Crystal, Symmetry, System, observed, Method, Remark, Result
ErPdSb, No. 216, -, -, DFT-r2SCAN, -, vibrational free energy at 50 K 22 meV/atom; vibrational free energy at 100 K 16 meV/atom; vibrational free energy at 200 K -8 meV/atom; vibrational free energy at 298 K -44 meV/atom; vibrational free energy at 600 K -199 meV/atom; vibrational free energy at 1000 K -464 meV/atom
pure-silica chabazite (silicon(IV) oxide), No. 166, -, -, DFT-r2SCAN, -, average on-site harmonic force constant for silicon 802 N/m; average on-site harmonic force constant for oxygen 423 N/m
Sr4NF5, No. 71, -, -, DFT-r2SCAN, -, ε(0) 10.4
titanium carbosilicide MAX phase, -, -, "resistivity = 22.2 μΩ cm (ceramic), resistivity = 22 μΩ cm (312 MAX phase, 300 K)", DFT-r2SCAN, -, a-axis resistivity at 300 K 17 μΩ cm; c-axis resistivity at 300 K 23 μΩ cm
alpha-trizinc bis(orthophosphate), -, conduction-band electrons, -, HSE06 with spin–orbit coupling, -, "S (600 K, doping 1e+18 cm⁻³) -482 μV K⁻¹; S (600 K, doping 1e+19 cm⁻³) -287 μV K⁻¹; S (600 K, doping 1e+20 cm⁻³) -117 μV K⁻¹"
beryllium aluminium silicate (Be3Al2Si6O18), No. 192, -, -, DFT-r2SCAN, -, 298 K rms displacement ⟨u_c²⟩^(1/2) of beryllium atoms 0.073 Å; rms displacement of Be perpendicular to c at 298 K 0.074 Å; 298 K rms displacement ⟨u_c²⟩^(1/2) of aluminum atoms 0.061 Å; rms displacement of Al perpendicular to c at 298 K 0.060 Å; 298 K rms displacement ⟨u_c²⟩^(1/2) of silicon atoms 0.057 Å; rms displacement of Si perpendicular to c at 298 K 0.054 Å
Ag2CuAsS4, I-4, -, -, DFT-r2SCAN, -, average on-site harmonic force constant for silver 43 N/m; average on-site harmonic force constant for copper 66 N/m; average on-site harmonic force constant for arsenic 241 N/m; average on-site harmonic force constant for sulfur 125 N/m
La2SnS5, No. 55, positive charge carriers (holes), -, r²SCAN with spin–orbit coupling, "The undoped crystal's own electrons and holes change the coefficient by 10 μV/K or more up to 10¹⁸ per cm³ at 300 K, up to 10¹⁹ at 600 K and up to 10²⁰ at 900 K, and the second set's often at heavier doping and lower temperature too. Those values, of which some even have their sign reversed, hang on the gap, and on giving electrons and holes the same relaxation time. r2SCAN usually makes a gap too narrow. HSE06 gives these bands a gap of 0.60 eV", "S (600 K, doping 1e+18 cm⁻³) -62 μV K⁻¹; S (600 K, doping 1e+19 cm⁻³) 202 μV K⁻¹; S (600 K, doping 1e+20 cm⁻³) 228 μV K⁻¹; S (600 K, doping 1e+21 cm⁻³) 87 μV K⁻¹"
rhodium orthophosphate (RhPO4), No. 74, positive charge carriers (holes), -, HSE06 with spin–orbit coupling, -, "S (600 K, doping 1e+18 cm⁻³) 753 μV K⁻¹; S (600 K, doping 1e+19 cm⁻³) 555 μV K⁻¹; S (600 K, doping 1e+20 cm⁻³) 357 μV K⁻¹; S (600 K, doping 1e+21 cm⁻³) 165 μV K⁻¹"
PbBrCl, Pnma, -, -, r²SCAN+rVV10, -, average volume per atom 27.1 Å^3/atom
CaP4O11, No. 14, -, -, DFT-r2SCAN, -, upper limit of the phonon spectrum 1399 cm⁻¹; average phonon frequency ⟨ω⟩ 536 cm⁻¹; Debye characteristic temperature from the first moment of the phonon spectrum 1029 K; largest phonon band gap 120 cm⁻¹; zero-point energy 99.8 meV/atom; specific isochoric heat capacity c_v at T = 298 K 0.729 kJ/(kg K)
Ca2Ga2O5, Ima2, "O 1s core level, reference: IrO2, in space group 136", -, DFT-r2SCAN, -, binding energy relative to the valence band maximum 528.64 eV; ΔBE -1.36 eV; core-level shift excluding final-state screening -3.19 eV; final-state relaxation component of ΔBE 1.83 eV
Sr2Bi2O5, No. 62, at 300 kelvin, -, DFT-r2SCAN, -, cubic anharmonic force as a percentage of the harmonic force at classical thermal displacements 19; percentage contribution of four-phonon processes to the scattering of heat-carrying phonons 6; percentage of κ_lat carried by phonon coherences 9
BaPdS2, No. 63, -, -, r²SCAN+rVV10, -, dω_max/dP 4.7 cm-1/GPa; −∂ln ν/∂ln V for the topmost phonon mode 0.67; minimum mode Grüneisen parameter for frequencies at or above 50 cm-1 -0.1; bulk modulus (K) 49 GPa
Y5Ge4, No. 64, at 300 kelvin, -, DFT-r2SCAN, -, cubic anharmonic force as a percentage of the harmonic force at classical thermal displacements 17; percentage contribution of four-phonon processes to the scattering of heat-carrying phonons 8; percentage of κ_lat carried by phonon coherences 12
Ba8As5F, No. 82, positive charge carriers (holes), -, r²SCAN with spin–orbit coupling, "The undoped crystal's own electrons and holes change the coefficient by 10 μV/K or more up to 10¹⁸ per cm³ at 900 K, and the second set's often at heavier doping and lower temperature too. Those values hang on the gap, and on giving electrons and holes the same relaxation time. r2SCAN usually makes a gap too narrow. HSE06 gives these bands a gap of 1.40 eV", "S (300 K, doping 1e+18 cm⁻³) 514 μV K⁻¹; S (300 K, doping 1e+19 cm⁻³) 319 μV K⁻¹; S (300 K, doping 1e+20 cm⁻³) 148 μV K⁻¹; S (300 K, doping 1e+21 cm⁻³) 43 μV K⁻¹"